First-principles data

compound; space group; system; functional; result; observed
MgBe2O3; Cmc21; -; r2SCAN0; "computed direct gap E_g^dir 8.59 eV; density 3.12 g/cm3; decomposition energy ΔE_d (compound minus competing phases) 60 meV atom⁻¹"; -
MgIn2Se4 (magnesium indium selenide); C2/m; -; r2SCAN; volume per atom 28.1 Å³/atom; -
Sr3H2Br4; P21/m; spin-restricted; PBE; formation enthalpy -1.61 eV/atom; -
Cu2F5; C2/c; -; r2SCAN+rVV10; formation enthalpy -1.76 eV/atom; -
CsPd2Sb2; I4/mmm; -; r2SCAN+rVV10; formation enthalpy -0.48 eV/atom; -
RbTlAc2Te4; R-3m; -; HSE06; computed direct gap E_g^dir 2.72 eV; -
CaCl2-type platinic oxide; -; -; r2SCAN; "density 11.73 g/cm3; decomposition energy ΔE_d (compound minus competing phases) -171 meV atom⁻¹; E_coh 4.41 eV/atom"; PtO2 (P-3m1): density = 10.2 g/cm³
Th2MgH6; I4/mmm; -; r2SCAN+rVV10; "modulus of rigidity (G) 27 GPa; E 72 GPa"; -